Calculated properties

When tetragonal Ba2O6SnTi in P4/mmm, no. 123 (+1.5% isotropic strain within the (110) plane) is calculated with rigid-ion Morse (force field), the total energy per atom referenced to zero strain is 4.429 meV per atom and the ⟨σ_∥⟩ (tension positive) is 3.441 GPa.
When monoclinic GeSb4SnTe8 in C2/m, no. 12 (+2% isotropic strain within the (100) plane) is calculated with rev-vdW-DF2, the total energy per atom referenced to zero strain is 5.152 meV per atom and the ⟨σ_∥⟩ (tension positive) is 1.280 GPa.